DFT results

CsRbC₂O₂ (Cmcm)
functional: DFT (PBEsol)
remark: doubtful: the cell and its end members may not have kept one structure
mixing enthalpy with respect to I4/mmm CsCO and I4/mmm RbCO: 6.544 meV/atom